DFT results

We ran r2SCAN-D4/SMD//B3LYP-D4 on water attack on cluster-modeled GaP (Ga(OH)$_{2}$(H$_{2}$O)-PH$_{2}$) with Ga-P bond rupture in aqueous solution (2 further explicit waters, in pure water, hydrolysis) (remark: this method missed its lab check; includes the metal's uptake of water; the metal may hold too few waters) and found that its ΔG(separated reactants → intermediate) at 25 °C (bond intact, no new groups on the metal other than aqua ligands) is 1.4 kJ mol⁻¹.
We ran HISS on Cl on O's site in amorphous In-Ga-Zn oxide (In:Ga:Zn = 1:3:6) (at an O site originally bonded to Ga at 1.82 Å, Ga at 1.83 Å, Zn at 1.98 Å) (remark: a learned potential made the glass; not checked against measurements; one site in one model; includes a lasting rearrangement of the glass) and found that its Fermi level, counted upwards from the conduction band minimum, at which the ion takes two electrons and parts into a neutral O vacancy and a distant ion (charge +1) is -0.44 eV.